First-principles data

Calculations on ZrTiFe4 (P-3m1) with DFT-r2SCAN yield an electrons per atom (filled shells, Zr 4d) of 3.2, a band centre from the Fermi level (filled shells, Zr 4d) of -2.40 eV, an electrons per atom (filled shells, Ti 3d) of 2.9, a band centre from the Fermi level (filled shells, Ti 3d) of -1.97 eV, an electrons per atom (filled shells, Fe 3d) of 6.8 and a band centre from the Fermi level (filled shells, Fe 3d) of -2.63 eV. With DFT-r2SCAN, we obtain for MgRhPdSn (F-43m) an electrons per atom (filled shells, Sn 5p) of 3.0 and a band centre from the Fermi level (filled shells, Sn 5p) of -4.09 eV. With r²SCAN+U, we obtain for MgCrSi<sub>2</sub>O<sub>6</sub> (P2<sub>1</sub>/c) an electrons per atom (filled shells, Cr 3d) of 4.4, a band centre from the valence band top (filled shells, Cr 3d) of -2.04 eV, an electrons per atom (filled shells, Si 3p) of 0.9, a band centre from the valence band top (filled shells, Si 3p) of -7.79 eV, an electrons per atom (filled shells, O 2p) of 5.2 and a band centre from the valence band top (filled shells, O 2p) of -6.06 eV. Calculations on SrMnO(BO<sub>3</sub>) (Pnma) with r²SCAN+U yield an electrons per atom (filled shells, Mn 3d) of 4.9, a band centre from the valence band top (filled shells, Mn 3d) of -3.59 eV, an electrons per atom (filled shells, B 2p) of 1.0, a band centre from the valence band top (filled shells, B 2p) of -5.31 eV, an electrons per atom (filled shells, O 2p) of 5.1 and a band centre from the valence band top (filled shells, O 2p) of -3.51 eV.